Computed values

When Ca₄ZnCu₅Al₂ (Amm2) is calculated with r2SCAN, the cell volume per atom is 18.3 Å^3/atom.

We ran r2SCAN+rVV10 on Rh₄CuNiAl₆ (C2/m) and found that its cell volume per atom is 12.9 Å^3/atom.

When Au₄Ag₃ (Immm) is calculated with PBEsol, the cell volume per atom is 16.8 Å^3/atom.

We ran r2SCAN on YbNi₂Si₂ (Fmmm) and found that its cell volume per atom is 14.8 Å^3/atom.

We ran PET-OMat-S (machine-learned potential) on Hf₃TaMn₄ (P4/mmm) and found that its cell volume per atom is 15.4 Å^3/atom.

We ran EAM (force field) on Pd₅Ag₂Au (Cmmm) and found that its cell volume per atom is 15.4 Å^3/atom.

When Sn₃S₂Se₄ (C2/m) is calculated with LDA, the cell volume per atom is 23.7 Å^3/atom.

We ran PBEsol on CrTi₂ZrN₄ (R3m) and found that its cell volume per atom is 9.7 Å^3/atom.

We ran r2SCAN on Cs₂Rb₂Na₄SeS₃ (I4mm) and found that its cell volume per atom is 29.9 Å^3/atom.

We ran MACE-MPA-0+D3(BJ) (machine-learned potential) on TeAsI (P21/m) and found that its cell volume per atom is 32.0 Å^3/atom.

When NaMg₂AlSe₄ (I4̄2m) is calculated with vdW-DF2, the cell volume per atom is 28.0 Å^3/atom.

When Hf₂TiS₄Se₂ (Cm) is calculated with r2SCAN+D3(BJ), the cell volume per atom is 22.2 Å^3/atom.

When Ba₂ZnAsSb (Cmc2₁) is calculated with PET-OMat-S (machine-learned potential), the cell volume per atom is 34.4 Å^3/atom.

We ran SevenNet-0 (machine-learned potential) on Cs₂K₂ZnBi₂ (R3̄m) and found that its cell volume per atom is 53.3 Å^3/atom.

When Zr₂Ti₂Nb₂Ni₉ (P1) is calculated with PBEsol, the cell volume per atom is 13.4 Å^3/atom.

When Hf₂ZrCrN₄ (Pmmm) is calculated with r2SCAN, the cell volume per atom is 11.2 Å^3/atom.